Calculated properties

formula & symmetry & functional & remark & result \\
\hline
Y3Rh2In3 & P-62m & r²SCAN & - & interband imaginary permittivity ε″ at 3 eV 12; interband imaginary permittivity ε″ at 5 eV 6.5 \\
Y2GaSbO7 & Imma & r²SCAN & - & shear modulus of elasticity 104 GPa; Young's modulus 265 GPa; lateral contraction ratio ν 0.27; ρ_calc 6.04 g/cc; inverse volume compressibility 192 GPa; universal anisotropy index A^U 0.05 \\
Sc2TiAl3 & Imma & r²SCAN & - & average volume per atom 18.2 Å3/atom \\
KVHBP2O9 & P-1 & r2SCAN+U & - & net magnetic moment μ 0.13 μB/atom \\
YAgO2 & Pnma & r²SCAN & - & V_zz(Ag) -19.5 ×10²¹ V/m²; η of the EFG at Ag 0.14; V_zz(Y) 5.55 ×10²¹ V/m²; η of the EFG at Y 0.99 \\
SrAu6Ga4 & P-6m2 & r²SCAN & metallic, and in good metals electrons carry most of the heat & bulk modulus divided by modulus of rigidity 4.69; longitudinal sound velocity 3.25 km s⁻¹; S-wave velocity V_S 1.32 km s⁻¹; Debye-averaged speed of sound 1.50 km s⁻¹; Debye temperature T_D 168 K; κ_L,min 0.46 W/m·K \\
CuPO4 & I-4 & r²SCAN & - & E_above_hull 137 meV per atom; cohesive energy per atom 4.63 eV atom⁻¹; ρ_calc 3.70 g/cc \\
Li4Pb3O8 & R-3m & r²SCAN & - & distance between the nearest lithium and oxygen atoms 1.86 Å; distance between the nearest lead and oxygen atoms 2.18 Å; shortest Li–Li bond length 2.21 Å \\
Na4CdGe2Se6 & C2 & r²SCAN & - & V_zz(Cd) -1.78 ×10²¹ V/m²; η of the EFG at Cd 0.98; V_zz(Ge) -5.72 ×10²¹ V/m²; η of the EFG at Ge 0.14; Ge quadrupolar coupling magnitude 27.1 MHz; highest Ge NQR frequency 4.51 MHz \\
Cs3(O2)2 & Fdd2 & r2SCAN+rVV10 & - & average Cs Bader charge 0.84 e; average O Bader charge -0.63 e \\
Ni5RhCu2 & Immm & r²SCAN & - & bare plasma frequency ω_pl 5.39 eV; Fermi-surface rms average of v_F 3.61 ×10⁵ m/s; ρ·λ 7.41 ×10⁻¹⁶ Ω m²; ω_p,min 5.33 eV; largest principal plasma frequency 5.50 eV; best-axis ρλ 6.89 ×10⁻¹⁶ Ω m² \\
Mg10Ir19B16 & I-43m & r²SCAN & - & formation energy -0.52 eV atom⁻¹ \\
Ba2CeScO6 & I4/m & HSE & - & calculated energy gap 0.00 eV \\
MnPd4Pt4 & I4/mmm & r²SCAN & - & shortest Pt–Pt bond length 2.72 Å; distance between the nearest manganese and palladium atoms 2.74 Å \\
TiRhCu & Pnma & r²SCAN & - & average interband ε₂ between 800 and 2500 nm 40 \\
C5H10Cl2CuN4 & P-1 & r2SCAN+rVV10 & - & C11 19.3 GPa; C12 9.4 GPa; C13 8.7 GPa; C22 20.6 GPa; C23 13.8 GPa; C33 24.3 GPa \\